RPBE gives interstitial C at the CoAl(110)/Si-terminated 3C-SiC(111) interface (one impurity atom per 0.90 nm², near-coincidence match of 8:11 surface cells, in-plane rotation 12.4°, misfit accommodated by straining SiC 3.1% and -3.3%) (remark: the same calculation in r2SCAN missed its lab check; an idealized interface, with no sites tried inside the SiC; the host has moments that may be an artifact; the interface was relaxed in a higher electronic state; its electronic state is unsure) an effect of solute on work of separation, per solute atom, Rice-Wang (positive = cohesion-enhancing, negative = embrittling), CoAl-side fracture surface carrying the solute of -0.48 eV.

r2SCAN gives Mg-segregated Cu(111)/Ti(0001) coincidence interface (one solute per 0.66 nm² of interface, lattice-matched at 4:3 surface cells with a 30° twist, mismatch strain of -0.6% and -0.6% taken up by Ti) (remark: this method missed its lab check; an idealized interface, with no sites tried inside the Ti; the conductor would break within itself first) a Rice-Wang change in work of separation per solute atom, solute on the Cu fracture surface (negative if embrittling) of -0.60 eV and a ΔW_sep (solute on the Cu fracture surface) of -0.14 J/m2.

r2SCAN predicts that Co-doped Σ3 (111)[1-10] symmetric tilt grain boundary of fcc Cu (areal solute density 1/0.66 nm⁻²) (remark: only its sign was checked against measurements) has a change in ideal work of separation per segregant atom, Rice-Wang thermodynamic model, segregant at its most favourable site on either fracture surface (negative if embrittling) of 0.00 eV and a segregation-induced change in ideal work of fracture per unit area, solute at its most stable site on either fracture surface of 0.00 J/m2.

PBEsol gives interstitial B at the Σ3 (112)[1-10] symmetric tilt grain boundary in fluorite CoSi2 (one solute atom per 1.04 nm²) (remark: not checked against measurements; the fracture surfaces are metastable) a ΔW_sep per solute atom (Rice-Wang), as-cleaved solute site, negative for embrittlement of -0.28 eV.